DFT results

SnReS4 (C2/m) by r2SCAN+rVV10 => S-site bond length averaged over the 3 nearest neighbours 2.501 angstrom
S4 Ti1 Zr1 (No. 12) by r2SCAN => S-site bond length averaged over the 3 nearest neighbours 2.490 angstrom